Calculated properties

Hf3ZrZn2N2 in Cm / PET-OMat-S (machine-learned potential) / incompressibility: 131 GPa
GaLi3 in Fm-3m, (110) in-plane biaxial strain of -3.6%, no out-of-plane cell relaxation / DFT-LDA / density of electronic states g(E) within roughly 0.2 eV on either side of the Fermi level: 0.363 states/eV per atom / Fermi-surface average of vF: 8.466 10⁵ m/s / energy difference ΔE with respect to the unstrained lattice: 11.49 meV per atom / ⟨σ∥⟩ (tension positive): -3.760 GPa
Pb3S2Te2Zn in R3m / DFT-LDA (remark: doubtful) / direction-averaged hole mass mh (harmonic mean): 0.650 m₀
IrMoV2 in P4/mmm / HSE06 hybrid DFT / density of electronic states g(E) within roughly 0.2 eV on either side of the Fermi level: 0.852 states/eV per atom / Fermi-surface average of vF: 3.729 10⁵ m/s
AlBP2 in P-4m2, -0.5% isotropic strain within the (001) plane / WC / calculated band-gap energy: 0.53 eV
Al4GaN2P3 in I-4m2 / HSE06 hybrid DFT / ΔEf: -0.71 eV atom⁻¹
FePt2Ti in Fmmm / r2SCAN meta-GGA / total magnetic moment per atom: 0.67 Bohr magnetons per atom
F2MnO2Sr2 in I4/mmm / r2SCAN meta-GGA (remark: not the ground state; doubtful: the run may have ended in a false, metastable or unconverged electronic or spin state) / maximum local spin moment: 2.804 μB
orthorhombic antimony selenide in Pnma, under uniaxial strain of +1% in the [001] direction / MACE-MPA-0+D3(BJ) (machine-learned potential) / lowest optical-branch frequency at the BZ center (negative for an imaginary mode): 18.46 cm-1
Zr2TaRh9 in P-3m1 / DFT (PBEsol) / ΔEf: -0.68 eV atom⁻¹
La3S6Y in P3m1, -0.5% isotropic strain within the (11-20) plane / DFT (PBEsol) / calculated band-gap energy: 2.00 eV
AuHf4Ir in P4/mmm, under uniaxial strain of +2% in the [001] direction / r2SCAN meta-GGA / mean atomic volume: 19.6 Å^3/atom
Ag2CdGeS4 in I-42m / DFT-LDA / mean atomic volume: 21.7 Å^3/atom
RbKAuAs in Ama2, at 3 GPa / DFT (PBEsol) (remark: doubtful) / static relative permittivity: 12.0
K2GeH6 in P-3m1, on the lattice of K2SiH6 / r2SCAN meta-GGA / lowest optical-branch frequency at the BZ center (negative for an imaginary mode): 118.1 cm-1 / average high-frequency dielectric constant: 3.413 / n∞ (orientational average): 1.847
CuNi4Sc in F-43m / MACE-MPA-0 (machine-learned potential) (remark: without LO-TO splitting) / ω_max(Γ): 339 cm-1